orthorhombic AgZnInSe3 [C2221, orthorhombic]
functional: r²SCAN+rVV10
hole mass in the heaviest direction: 0.86 mₑ
holes' distance to the next band at their edge: 0.10 eV
holes' least distance to the next band, among the states near their edge: 0.01 eV
distance from the holes' edge to the other spin's: 0.00 eV

monoclinic Ag2ZnSiO4 [Pc, monoclinic]
functional: DFT (r2SCAN)
hole mass in the heaviest direction: 12.54 mₑ
holes' distance to the next band at their edge: 0.05 eV
holes' least distance to the next band, among the states near their edge: 0.00 eV
distance from the holes' edge to the other spin's: 0.00 eV

scheelite-type ZrGeO4
functional: DFT (r2SCAN)
hole mass in the heaviest direction: 24.65 mₑ
holes' distance to the next band at their edge: 0.00 eV
holes' least distance to the next band, among the states near their edge: 0.00 eV
distance from the holes' edge to the other spin's: 0.00 eV

monoclinic Ba2ZnTeO6 [C2/m, monoclinic]
functional: DFT (r2SCAN)
hole mass in the heaviest direction: 4.36 mₑ
holes' distance to the next band at their edge: 0.12 eV
holes' least distance to the next band, among the states near their edge: 0.04 eV
distance from the holes' edge to the other spin's: 0.00 eV